[B1WC] In2Ga6AsP3Sb4 (Fmm2) (remark: doubtful: it includes the strain energy of another functional's geometry): energy of mixing from InGa3P2Sb2 and InGa3As2Sb2 in the P-4m2 structure = 0.643 meV/atom
[HSE06] Ca2TiVO6 (C2/m, no. 12): density of states within about 0.4 eV of the Fermi level = 0.000 states/eV per atom, largest spin moment on one atom = 0.828 μB
[r²SCAN] Ca2AgAuAs2, film with its surfaces parallel to the (11-20) planes, thickness ≈ 9 Å: ionization potential = 4.2 eV
[r²SCAN] HfNi2B2 (I4/mmm), (100) surface, 5.1 Å film: work function = 4.5 eV
[HSE06+D3(BJ)] In2Te5 (P1), C substituting for In (site 2 of 2), 1 in 8 (remark: doubtful: it includes the strain energy of another functional's geometry): substitution energy = 5.3 eV
[SevenNet-0 (machine-learned potential)] rhodium sesquioxide (Rh2O3) (Pbcn, no. 60), S substitutional on O (S_O) (site 1 of 2), 1 of 24 replaced: substitution energy = 2.5 eV
[PBEsol] ZrAuIn (P6_3/mmc, no. 194), neutral Zr-on-Au antisite defect (Zr_Au), 36-atom supercell: density of states within about 0.4 eV of the Fermi level = 0.539 states/eV per atom
[HSE06] La3AgO6 (P2/m, no. 10) (remark: doubtful): calculated widest gap near the Fermi level = 2.440 eV